{"formula": "Al₂Ga₂S₅Se", "sg": "C2, No. 5", "case": "(001)-plane biaxial strain: -1.5%", "xc": "hybrid DFT (HSE06)", "computed minimum vertical band gap [eV]": 2.249, "hole effective mass (harmonic mean over directions) [m₀]": 0.605, "total energy per atom referenced to zero strain [meV/atom]": 5.827, "average in-plane stress (tensile positive) [GPa]": -3.376}
{"formula": "Lu₂OS₂", "sg": "P2₁/c, No. 14", "case": "pressurized to 7.5 GPa", "xc": "hybrid DFT (HSE06)", "computed minimum vertical band gap [eV]": 3.719}
{"formula": "C₄H₁₁NO₂", "sg": "P2₁/c, No. 14", "case": "pressurized to 4.5 GPa", "xc": "r2SCAN+D3(BJ)", "remark": "doubtful: two programs disagree under rVV10", "unit-cell edge length c [Å]": 10.01}
{"formula": "tetragonal SrHfO₃", "sg": "I4/mcm, No. 140", "case": "uniaxial strain ε = -0.75% along [110]", "xc": "hybrid DFT (HSE06)", "V/N [Å3/atom]": 13.5}
{"formula": "Fe₄Pt₃Pd", "sg": "Pmmm, No. 47", "xc": "DFT-PBEsol", "remark": "without LO-TO splitting", "maximum zone-center phonon frequency (no LO-TO splitting) [cm^-1]": 244}
{"formula": "ZrS₃", "sg": "Cmcm, No. 63", "case": "pressurized to 3 GPa", "measured": "ZrS3 (ZrSe3 type, P21/m) at ambient pressure: optical gap = 2.2 eV (optical absorption)", "xc": "rMS-RPBEl", "computed E_g [eV]": 1.05}
{"formula": "Sr₅Bi₂OTe", "sg": "P4/mmm, No. 123", "xc": "DFT-PBEsol", "computed E_g [eV]": 0.71}
{"formula": "C₂₃H₂₅NO₄", "sg": "P1̄, No. 2", "xc": "HSE06+D3", "largest N–ligand distance in the first coordination shell [Å]": 1.025}